First-principles data

We ran hybrid DFT (HSE06) on wz-GaN:Be,Ge with 25% Be and 25% Ge as percentages of all cation sites (zero external stress, random alloy modelled by one Ga$_{24}$Be$_{12}$Ge$_{12}$N$_{48}$ SQS) (remark: the same calculation in r2SCAN+rVV10 missed its lab check) and found that its optical permittivity perpendicular to c is 5.01 and its optical permittivity along c is 5.15. We ran DFT (LDA) on wz-GaN:Li,Zr with 8.33% Li and 16.7% Zr as percentages of all cation sites (zero external stress, random alloy modelled by one Ga$_{36}$Zr$_{8}$Li$_{4}$N$_{48}$ SQS) (remark: the same calculation in r2SCAN+rVV10 missed its lab check) and found that its optical permittivity perpendicular to c is 6.28 and its optical permittivity along c is 6.45.